Computed values

Formula; Case; Method; Remark; Co 2p3/2 chemical shift referenced to the substrate's own Co 2p3/2 line [eV]; Initial-state component of the Co 2p3/2 binding energy shift with respect to the substrate line [eV]; Final-state component of the Co 2p3/2 CLS (referenced to the substrate line) [eV]
clean (0001) surface of cobalt; "surface Co atom (bonded to 9 Co, and to Si of the adsorbate; level with the adsorbate-free surface's top heavy atom; one of 3 alike) beside reacted SiH2I2 (split into SiH (on Co), H (on Co) and 2 × I (on Co)), adsorption density 1.19 nm⁻²"; r2SCAN ΔSCF on r2SCAN+rVV10 geometries; "its lab check passed, but had no case like this; other products may be lower; about the mean of a spin-split line"; -0.09; -0.09; 0.00
bare CoSi2(111) slab whose topmost trilayer is Si–Co–Si; "surface Co atom (bonded to 7 Si, and to Cl of the adsorbate; 0.5 Å below the adsorbate-free surface's top heavy atom) beside reacted SiHCl3 (split into Cl2Si (on Co and Si), H (on Si) and Cl (on Co and Si)), adsorption density 0.91 nm⁻²"; r2SCAN ΔSCF on r2SCAN+rVV10 geometries; "its lab check passed, but had no case like this; other products may be lower"; -0.29; -0.11; -0.18